Computed values

With HSE06 ΔSCF on r²SCAN+rVV10 geometries, we obtain for an F atom (in F5Mo; bonded to Mo; one of 2 alike) of the adsorbed product of the step MoF6 → MoF5* + F* on clean (0001) face of Al2O3 in the alpha phase (θ = 0.73 nm⁻²) (remark: not checked against measurements; the product may have lower forms; less sure, as electrons probably drifted into a level that the hole pulls down) a ΔE_B(F 1s) relative to Mo-bonded F in MoF6 gas of -3.44 eV.
With PBEsol ΔSCF on r²SCAN+rVV10 geometries, we obtain for an F atom (bonded to B; one of 2 alike) of intact adsorbed BF3 on a-SiO2 with OH coverage of 4.1 nm⁻² (θ = 0.69 nm⁻²) (remark: not checked against measurements; one small patch, and a learned potential made the glass; the surface is metastable, as it has a lower form; at best metastable, as a reacted form is lower) a ΔE_B(F 1s) relative to B-bonded F in BF3 gas of -2.58 eV.